Computed values

When CsScO$_{4}$C in P$\bar{6}$2m is calculated with r2SCAN+rVV10, the formation energy from the elements is -2.48 eV atom⁻¹.
We ran r2SCAN+U on Ba2NbVO6 in I4/mmm and found that its magnetic moment is 0.00 μ_B/atom.
When Tb$_{7}$P$_{2}$S$_{6}$ in Fm$\bar{3}$m is calculated with r2SCAN, from the optical spectrum, the ħω_p (Drude) is 4.32 eV.
We ran HSE06 hybrid DFT on dicopper trioxide in Fdd2 and found that its calculated direct gap E$_{g}$^dir is 1.55 eV.